{"compound": "Sc2InN3", "space_group": "P-3m1", "method": "PET-OMAD-S+D3(BJ) (machine-learned potential)", "volume [Å³ per atom]": 11.3}
{"compound": "(001)-oriented MnP surface", "space_group": "No. 62", "system": "8.7 Å thick", "method": "PET-OMat-S (machine-learned potential)", "surface energy [J/m²]": 1.87}
{"compound": "AuAlTe2", "space_group": "P3m1", "system": "(11-20) surface, 4.4 Å film", "method": "DFT (PBEsol)", "mean distance to the nearest neighbour [Å]": 2.591, "distance between the film's outermost nuclei [Å]": 3.507, "shortest distance between two atoms [Å]": 2.582}
{"compound": "(100)-oriented BiSbSe3 surface", "space_group": "No. 62", "system": "5.8 Å thick", "method": "r2SCAN meta-GGA", "electron affinity [eV]": 4.43}
{"compound": "Al3P2As", "space_group": "Imm2", "system": "(010) surface, 11.8 Å film", "method": "HSE06@PBE", "calculated band gap [eV]": 1.77}
{"compound": "MoN2Zr", "space_group": "No. 187", "method": "PET-OMat-S (machine-learned potential)", "shear modulus (Hill average) [GPa]": 115.9, "Young's modulus (Hill average) [GPa]": 303.4, "elastic constant C11 [GPa]": 409.4, "elastic constant C12 [GPa]": 179.8, "elastic constant C13 [GPa]": 193.6, "elastic constant C33 [GPa]": 430.0}
{"compound": "B2CLuNi2", "space_group": "No. 69", "method": "DFT-LDA", "density of states within about 0.4 eV of the Fermi level [states/eV per atom]": 0.381}
{"compound": "NbP3Ta2", "system": "(10-10)-oriented slab, film thickness ca. 10 Å, Miller–Bravais indices {11-20} in the hexagonal parent, Zr substitution at the outermost Ta positions", "method": "DFT (PBEsol)", "work function [eV]": 3.59}
{"compound": "Mn3Sb2Ta3", "space_group": "No. 25", "system": "neutral missing manganese atom (VMn) (14-fold site), 32-atom supercell", "method": "DFT (PBE)", "mean outward shift of the defect site's first shell of neighbours [Å]": 0.008, "largest shift of a host atom [Å]": 0.110}
{"compound": "alpha-PtO2", "space_group": "P-3m1", "system": "sheet, 5 layers", "method": "PBE+D3(BJ)", "mean distance to the nearest neighbour [Å]": 2.045, "height between the outermost atoms [Å]": 18.70, "mean spacing of the layers [Å]": 4.200}
{"compound": "Ge2SSe", "system": "two-dimensional (2D) nanosheet", "method": "LAK", "electron affinity [eV]": 3.05}
{"compound": "SSeV", "space_group": "No. 156", "system": "two-dimensional (2D) nanosheet, 4-layer-thick film", "method": "PBE+D3(BJ)", "cleavage energy [J/m²]": 0.66}